Calculated properties

formula & space group & theory & remark & result \\
\hline
ClPbSeTl & R3m & r2SCAN+rVV10 & - & energy separation between the two highest valence bands 1.36 eV \\
Sc2TiRh3 & Cmmm & r²SCAN & - & mean net atomic charge of Sc from Bader analysis 1.57 e; mean net atomic charge of Ti from Bader analysis 1.48 e; mean net atomic charge of Rh from Bader analysis -1.54 e \\
Br6CsTl5 & C2/m & r2SCAN with spin–orbit coupling & - & valence-band spin splitting Δ_v 0.00 meV; spin-splitting parameter α of the valence band 0.00 eV Å; spin splitting of the conduction band 0.00 meV; conduction-band spin-splitting coefficient α 0.00 eV Å \\
CrPt8Rh2 & C2/m & r²SCAN & - & elastic stiffness C44 119 GPa; elastic stiffness C55 79.7 GPa; elastic stiffness C66 120 GPa; elastic stiffness C15 -15.4 GPa; elastic stiffness C25 0.8 GPa; elastic stiffness C35 14.5 GPa \\
BaLa2Zn3 & P4/mmm & r²SCAN & metallic, and in good metals electrons carry most of the heat & ratio of bulk modulus to shear modulus 1.69; longitudinal sound velocity v_L 3.43 km s⁻¹; transverse elastic wave velocity v_t 1.97 km s⁻¹; average acoustic velocity 2.19 km s⁻¹; T_Debye 213 K; κ_L,min 0.44 W/m·K \\
In3SY5 & P6_3/mcm & r²SCAN & - & net magnetization 0.10 μB/atom \\
Ni4Si4Zr3 & Immm & r²SCAN & - & principal EFG component V_zz at the Ni site -1.52 ×10²¹ V/m²; asymmetry parameter of the electric field gradient at Ni 0.92; magnitude of the Ni quadrupole coupling constant 5.95 MHz; Ni NQR frequency ν_NQR (highest line) 3.37 MHz \\
C4MoTa4 & I4/m & r²SCAN & - & Fermi-level DOS projected onto Ta 5d orbitals (per eV per Ta atom) 0.25; Fermi-level DOS projected onto Mo 4d orbitals (per eV per Mo atom) 0.73; Fermi-level DOS projected onto C 2p orbitals (per eV per C atom) 0.086 \\
Cu3Au3Al2 & Pmmm & r²SCAN & - & mean net atomic charge of Cu from Bader analysis 0.03 e; mean net atomic charge of Au from Bader analysis -1.21 e; mean net atomic charge of Al from Bader analysis 1.76 e \\
Br6HfSn & P-31c & r2SCAN with spin–orbit coupling & - & valence-band spin splitting Δ_v 0.00 meV; spin-splitting parameter α of the valence band 0.00 eV Å; spin splitting of the conduction band 0.00 meV; conduction-band spin-splitting coefficient α 0.00 eV Å \\
AuSbF6 & P-1 & r²SCAN & - & F 2p orbital occupancy per atom 5.6; mean energy of the filled fluorine 2p states measured from the valence band edge -4.56 eV \\
MgPt2Zn2Zr & P-3m1 & r²SCAN & - & formation energy per atom -0.72 eV/atom \\
GeHfNb2 & Cmcm & r²SCAN & - & principal EFG component V_zz at the Hf site -14.2 ×10²¹ V/m²; asymmetry parameter of the electric field gradient at Hf 0.67; magnitude of the Hf quadrupole coupling constant 1158 MHz; Hf NQR frequency ν_NQR (highest line) 237 MHz; principal EFG component V_zz at the Ge site -2.48 ×10²¹ V/m²; asymmetry parameter of the electric field gradient at Ge 0.60 \\
GaO4VZn & C2/m & r2SCAN+U & - & mean atomic volume 10.5 Å³ per atom \\
AlFe2 & Pnma & r²SCAN & - & shear elastic modulus 70.4 GPa; modulus of elasticity in tension 181 GPa; Poisson coefficient 0.29; theoretical density 6.18 g/cm^3; inverse volume compressibility 143 GPa; universal elastic anisotropy (A_U) 1.1 \\
KNa2Zn2F7 & I4/mmm & r²SCAN & - & mean atomic volume 13.2 Å³ per atom \\